monoclinic HfO2 (P21/c), Ti on Hf's site next to Y on Hf's site, charge 0, spin 1/2, about C1 symmetry, nucleus: O with 3 Hf at 2.05 to 2.13 Å, 2.72 Å from the atom with the most spin by DD-PBE0 on HSE06 geometries (remark: a lower, rearranged state exists) → isotropic hyperfine interaction with the oxygen-17 nucleus -4.20 MHz, electron–nuclear dipolar coupling constant T for ¹⁷O (A∥ = A_iso + 2T) -4.69 MHz, nuclear quadrupole coupling constant of ¹⁷O 0.76 MHz, spin-up minus spin-down electron count in the atom's Voronoi cell 0.025 electrons
monoclinic ZrO2 (P21/c), Cl on O's site next to Y on Zr's site, charge -1, spin 1/2, on the O site with 3 Zr at a mean 2.09 Å, about C1 symmetry, nucleus: O with 4 Zr at 2.12 to 2.34 Å, 2.12 Å from the atom with the most spin by DD-PBE0 on HSE06 geometries → isotropic hyperfine interaction with the oxygen-17 nucleus 1.97 MHz, electron–nuclear dipolar coupling constant T for ¹⁷O (A∥ = A_iso + 2T) -6.26 MHz, nuclear quadrupole coupling constant of ¹⁷O 0.19 MHz, spin-up minus spin-down electron count in the atom's Voronoi cell 0.069 electrons
corundum (aluminum(III) oxide), lanthanum–vacancy complex (La_{Al}–V_{O}), charge +1, spin 1/2, about C1 symmetry, nucleus: O with 4 Al at 1.85 to 1.98 Å, 1.95 Å from the atom with the most spin by DD-PBE0 on HSE06 geometries → isotropic hyperfine interaction with the oxygen-17 nucleus -52.8 MHz, electron–nuclear dipolar coupling constant T for ¹⁷O (A∥ = A_iso + 2T) -7.46 MHz, nuclear quadrupole coupling constant of ¹⁷O 2.61 MHz, spin-up minus spin-down electron count in the atom's Voronoi cell 0.052 electrons
HfZrO4 (Pc), Al on Hf's site next to Ga on Hf's site, polar orthorhombic phase, Hf and Zr in alternate (001) planes, charge -1, spin 1/2, about C1 symmetry, nucleus: O with 1 Ga at 1.90 Å, 1 Zr at 2.16 Å and 1 Hf at 2.22 Å, 2.91 Å from the atom with the most spin by DD-PBE0 on HSE06 geometries (remark: this charge is never the stable one) → isotropic hyperfine interaction with the oxygen-17 nucleus -4.53 MHz, electron–nuclear dipolar coupling constant T for ¹⁷O (A∥ = A_iso + 2T) -4.38 MHz, nuclear quadrupole coupling constant of ¹⁷O -4.04 MHz, spin-up minus spin-down electron count in the atom's Voronoi cell 0.024 electrons
beta-gallium sesquioxide, lithium–zinc complex (Li_{Ga}–Zn_{Ga}), charge 0, spin 1/2, on the Ga site with 4 O at a mean 1.84 Å and the Ga site with 4 O at a mean 1.84 Å, about C1 symmetry, nucleus: O with 2 Ga at 1.85 to 1.96 Å and 1 Zn at 1.94 Å, 2.28 Å from the atom with the most spin by DFT-HSE06 → isotropic hyperfine interaction with the oxygen-17 nucleus -80.8 MHz, electron–nuclear dipolar coupling constant T for ¹⁷O (A∥ = A_iso + 2T) -53.4 MHz, nuclear quadrupole coupling constant of ¹⁷O 2.01 MHz, quadrupole asymmetry parameter 0.45, spin-up minus spin-down electron count in the atom's Voronoi cell 0.319 electrons, integrated s spin density inside the atomic PAW sphere 0.012 electrons